Calculated properties

When wolframite TaInO$_{4}$ in P2/c is calculated with r2SCAN, the total (electronic + ionic) dielectric constant is 17.0. When SrMgH4 in Cmc21 is calculated with r2SCAN, the maximum phonon wavenumber is 1459 1/cm, the highest zone-centre LO frequency is 1444 1/cm, the arithmetic mean of the phonon frequencies is 668 1/cm, the Debye temperature θ$_{D}$ from the average phonon frequency is 1282 K, the width of the widest forbidden frequency range between phonon bands is 44 1/cm and the zero-point energy (ZPE) is 124.2 meV atom⁻¹. We ran r2SCAN on orthorhombic TaGaO$_{4}$ in Cmmm (at T = 600 K) and found that its phonon frequency at 50% of cumulative κ$_{lat}$ (grain size 100 nm) is 119 1/cm and its phonon frequency at 90% of cumulative κ$_{lat}$ (grain size 100 nm) is 338 1/cm. When trigonal V$_{2}$HfBaO$_{8}$ in P$\bar{3}$m1 is calculated with HSE06, the optical permittivity ε$_{opt}$ is 3.42, the refractive index n is 1.85, the optical birefringence is 0.055, the sub-bandgap reflectance is 0.089 and the electronic polarizability is 21.2 Å³ per formula unit. We ran r2SCAN on monoclinic SnCaP$_{4}$O$_{12}$ in C2/c (remark: has imaginary modes) and found that its min. phonon freq. (imag. as negative) is -92 1/cm, its maximum phonon wavenumber is 1341 1/cm and its highest zone-centre LO frequency is 1336 1/cm. When ikunolite (Bi$_{4}$S$_{3}$) is calculated with r2SCAN+rVV10, the centroid of the Bi-projected phonon DOS is 74 1/cm and the centroid of the S-projected phonon DOS is 175 1/cm. When orthorhombic VLiPO$_{4}$ in Cmcm (at T = 600 K) is calculated with r2SCAN+U, the phononic part of the thermal conductivity for heat flow along the crystallographic a axis is 7.2 W/(m K), the LTC along the b-axis is 6.4 W/(m K) and the κ$_{L}$ along c is 7.1 W/(m K). We ran r2SCAN on orthorhombic Pd$_{2}$Si in Pnma and found that its rms vibrational amplitude of palladium along a single axis at T = 0 K is 0.037 angstrom and its rms vibrational amplitude of silicon along a single axis at T = 0 K is 0.049 angstrom. We ran r2SCAN on trigonal PtPdTeO$_{6}$ in P$\bar{3}$1c and found that its vibrational Helmholtz energy A$_{vib}$ at 50 K is 71 meV atom⁻¹, its vibrational Helmholtz energy A$_{vib}$ at 100 K is 70 meV atom⁻¹, its vibrational Helmholtz energy A$_{vib}$ at 200 K is 62 meV atom⁻¹, its vibrational Helmholtz energy A$_{vib}$ at 298 K is 47 meV atom⁻¹, its vibrational Helmholtz energy A$_{vib}$ at 600 K is -35 meV atom⁻¹ and its vibrational Helmholtz energy A$_{vib}$ at 1000 K is -197 meV atom⁻¹. We ran r2SCAN+U on monoclinic Mn$_{3}$OF$_{5}$ in C2/m (at T = 600 K) and found that its lattice component of thermal conductivity (κ$_{l}$) is 2.6 W/(m K), its lattice contribution to thermal conductivity in the isotopically pure limit is 2.6 W/(m K), its lattice thermal conductivity of a polycrystal with 100 nm grains is 2.4 W/(m K), its phononic thermal diffusivity is 0.83 mm²/s, its C$_{V}$ per unit volume is 3.18 MJ/(m³ K) and its mode-heat-capacity-weighted average anharmonic linewidth as a percentage of frequency is 7.1. We ran r2SCAN on hexagonal PdHfAs in P$\bar{6}$2m and found that its temperature coefficient of resistance (TCR) at 300 K is 0.35 % per K, its electrical resistivity at 77 K is 28 μΩ cm, its resistivity of a 8 nm nanowire along the most favorable of the three axes at 300 K is 120 μΩ cm, its electronic mean free path λ at T = 300 K weighted by contribution to the current is 1.9 nm, its Drude lifetime τ$_{D}$ at T = 300 K is 4.9 fs and its electronic thermal conductivity κ$_{e}$ at 300 K estimated using the Wiedemann-Franz law is 5.4 W/(m K). When the XPS Ti 2p signal of tetragonal Pd$_{2}$Ti in I4/mmm (reference: titanium, in space group 194) is calculated with r2SCAN, the BE relative to E$_{F}$ is 454.44 eV, the XPS binding energy shift is 0.64 eV, the ΔBE (initial-state contribution) is 0.69 eV and the screening correction to the initial-state core-level shift is -0.05 eV.